Simulation summary

| crystal | system | theory | remark | C_Q(⁶⁷Zn) [MHz] | EFG asymmetry parameter η |
|---|---|---|---|---|---|
| am-InGaZnO₄ | Zn atom (bonded to 4 O; 2.51 Å from the defect) at interstitial H (charge -1; as a hydroxyl; nearest metals Zn at 2.4 Å, Zn at 2.5 Å, In at 2.6 Å, Zn at 3.0 Å and Ga at 3.4 Å) | DFT (r2SCAN) | such values missed their lab check; a learned potential made the glass; metals trap two of the electrons, and in HSE06 such forms are almost never as stable as charge +1 | 31.8 | 0.36 |